DFT results

Crystal  Symmetry  System  Method  Average outward breathing displacement of the defect's nearest neighbours [Å]  Maximum host-atom displacement Δr_max [Å]
SeTe₅Zn₆  P3m1  neutral V_Te (site 1 of 5), 36-atom simulation cell  PBEsol  -0.433  0.833